Task: estimate the r2SCAN result for Si substituting for Al in TiAl2Br8 (C2/c) (1 in 8).
Answer: M_tot per cell 7 μB and maximum spin magnetic moment on a single atom 1.684 μB

Task: estimate the r2SCAN result for the (110) surface of BaMg3 (Fm-3m) (11.0 Å film).
Answer: average nearest-neighbor distance ⟨dNN⟩ 3.229 Å, geometric slab thickness excluding atomic radii 11.08 Å and smallest interatomic separation 3.068 Å

Q: What does PBEsol give for HfNi2Ru4Zn (Amm2, #38)?
A: The bulk modulus K is 228 GPa.

Task: estimate the GW (G₀W₀@PBEsol) result for the O_{i}⁰ defect in SnGe2Si13 (P-42m, #111) (supercell size: 32 atoms).
Answer: calculated largest spacing between adjacent energy levels near the Fermi level 0.826 eV and calculated occupied-unoccupied gap 0.826 eV

Q: What does r2SCAN give for BaSrSnBiO6 (F-43m, #216) (remark: doubtful: the cell and its end members may not have kept one structure)?
A: The energy of mixing ΔE_mix (reference states: Ba2SnBiO6 and Sr2SnBiO6, both in space group Fm-3m) is 2.612 meV/atom.

Q: What does AM05 give for Bi substituting for Pb (site 2 of 3) in Pb6STe5 (P-3m1) (1 in 24) (remark: doubtful: it includes the strain energy of another functional's geometry)?
A: The substitution energy is 0.76 eV.

Q: What does HSE06 give for LaAl2SnSi (Cmcm, #63)?
A: The DOS near EF (about ±0.4 eV) is 0.513 states/eV per atom and the maximum zone-centre vibrational frequency of the computational cell is 342.1 cm^-1.

Q: What does r2SCAN+SOC give for the Pt_{Ag} defect (site 2 of 4) in Ag7Cu2 (P-3m1, #164) (1 out of 28)?
A: The DOS near EF (about ±0.4 eV) is 0.262 states/eV per atom.

Q: What does PBEsol give for the Cu_{Mn} defect in Sr2MnTe2F2 (P-4m2, #115) (1 out of 4)?
A: The substitution energy is 0.33 eV.

Q: What does r2SCAN give for a (110) slab of Cs2CrF6 (Fm-3m, #225) (12.6 Å thick) (remark: doubtful: the reference from which the result counts may be unsound)?
A: The surface energy σ is 0.03 J m-2.

Q: What does PBEsol+U give for perovskite KVF3 (remark: not the ground state)?
A: The maximum spin magnetic moment on a single atom is 2.397 μB.

Q: What does HSE03 give for Pt2Au3Ag2 (C2/m, #12)?
A: The DOS near EF (about ±0.2 eV) is 0.326 states/eV per atom.

Q: What does HSE06 give for a (11-20) slab of K2MgCoH6 (P-3m1, #164) (11.5 Å thick) (remark: doubtful: it includes the strain energy of another functional's geometry)?
A: The surface energy σ is 0.15 J m-2.

Task: estimate the SCAN+rVV10 result for a neutral Ca vacancy in CaC6 (P63/mmc) (42-atom cell, Ca-rich) (remark: doubtful: it includes the strain energy of another functional's geometry).
Answer: defect formation energy 0.94 eV

Q: What does DD-r2SCANH give for NiCO5 (P1, #1)?
A: The maximum spin magnetic moment on a single atom is 1.677 μB.

Q: What does HSEsol give for a (110) slab of WMoSi2 (P4mm, #99) (6.7 Å thick)?
A: The calculated energy gap is 0.00 eV.

Task: estimate the PET-OMat-S+D3(BJ) (machine-learned potential) result for the V_{Te}⁰ defect (site 3 of 4) in Sb4SSeTe4 (R3m, #160) (40-atom simulation cell, with respect to the elemental phases).
Answer: defect formation energy 1.77 eV

Q: What does HISS give for Rh3Co7 (Amm2, #38)?
A: The DOS near EF (about ±0.2 eV) is 0.366 states/eV per atom, the spin polarization near the Fermi level is -36.86 % and the maximum spin magnetic moment on a single atom is 2.260 μB.

Task: estimate the HSE06 result for the C_{B} defect in a sheet of BSe (1 out of 32) (remark: doubtful).
Answer: CBM depth below vacuum 2.98 eV

Q: What does PET-OMAD-S (machine-learned potential) give for La3BiS2 (P-3m1) (remark: without LO-TO splitting)?
A: The highest-frequency Γ mode without LO–TO splitting is 220 cm^-1.

Task: estimate the r2SCAN result for the Sb_{Sn} defect in Ba2ZnSn (P21/m, #11) (1 out of 8).
Answer: substitution energy -0.91 eV

Task: estimate the HSE06 result for a (101) slab of CaY2Zn2 (P4/mbm, #127) (11.8 Å thick).
Answer: electron work function 3.04 eV

Task: estimate the vdW-DF-cx result for Hf3PTe3 (P21/m).
Answer: DOS near EF (about ±0.4 eV) 0.377 states/eV per atom

Task: estimate the PET-OMat-S (machine-learned potential) result for La3NiCu3 (C2/m, #12).
Answer: Hill-averaged shear modulus GH 14.53 GPa, aggregate Young's modulus Y (VRH) 40.05 GPa, Poisson's ratio from the Hill-averaged bulk and shear moduli 0.378, vL (polycrystal) 3.275 km/s, isotropic aggregate VS 1.449 km/s and Debye temperature (elastic) 171.6 K